Simulation summary

Formula, Space group, System, Theory, Minimum B-Ru distance [Å], Minimum B-Al distance [Å], Distance from B to the nearest ideal Al lattice site [Å], B jump distance [Å]
ruthenium monoaluminide, "Pm-3m, #221", "B diffusing interstitially, highest saddle point along the three-dimensional migration path, B adjacent to 4 Ru and 1 Al", r2SCAN meta-GGA, 1.84, 1.92, 1.23, 2.11